Calculated properties

Br24 Cl12 Cs12 Pb11 Si1 (P1); r²SCAN; shear modulus of elasticity 7 GPa; Young's modulus E 18 GPa
Bi3 O6 Y1 (Ia-3); r²SCAN; shear modulus of elasticity 15 GPa; Young's modulus E 45 GPa
Al31 O48 Ru1 (R3); r²SCAN; shear modulus of elasticity 154 GPa; Young's modulus E 386 GPa
TbVO3 (Pnma); r²SCAN+U; shear modulus of elasticity 94 GPa
Co2 In1 Zr2 (P4/mbm); r²SCAN; shear modulus of elasticity 61 GPa; Young's modulus E 157 GPa
B1 Rh3 Sn1 (I4/mcm); r²SCAN; shear modulus of elasticity 65 GPa; Young's modulus E 177 GPa
Ga1 O6 Te1 Y1 (P-31c); r²SCAN; shear modulus of elasticity 78 GPa; Young's modulus E 202 GPa
rubidium lithium molybdate (Cc); r²SCAN+rVV10; shear modulus of elasticity 14 GPa; Young's modulus E 36 GPa